DFT results

1. tetragonal Sn$_2$Cu$_2$Y (P4/nmm), +1% biaxial strain in the (001) plane: r2SCAN meta-GGA (remark: doubtful) electronic DOS in a window of about ±0.2 eV centered on the Fermi energy 0.294 states/eV per atom
2. monoclinic Au$_2$Ag$_2$Pt (Cm): r2SCAN meta-GGA electronic DOS in a window of about ±0.2 eV centered on the Fermi energy 0.288 states/eV per atom